DFT results

formula & system & functional & remark & relative energy of the parent bulk polymorph, referenced to bulk monoclinic P21/c [meV per cation] \\
\hline
vacuum-separated ZrO₂ (100) slab containing 6 cation planes and constructed from the nonpolar orthorhombic structure (space group Pbcn) & Miller indices referred to a 5.0 × 5.6 × 5.2 Å cell, 1 H₂O adsorbed per 29 Å² surface cell on each side & r2SCAN on r2SCAN+rVV10 geometries & not checked against measurements & 125.9 \\
free-standing (101)-oriented film of polar orthorhombic HfO₂ (Pmn21, 2 cation layers thick) & indices referred to a 3.4 × 5.1 × 3.8 Å cell, clean surfaces, faces labeled by the as-cut polarization & HSE06 on r2SCAN+rVV10 geometries & not checked against measurements & 135.6 \\
freestanding (001)-oriented Hf₀.₅Zr₀.₅O₂ thin film 6 cation layers thick, cut from the ferroelectric orthorhombic Pca2_1 phase & polar axis ∥ c, alternating Hf/Zr planes, 3 H₂O added per face per 26 Å², +/− faces from as-cut P & one-shot HSE06 on r2SCAN+rVV10 orbitals and geometries & not checked against measurements & 66.7 \\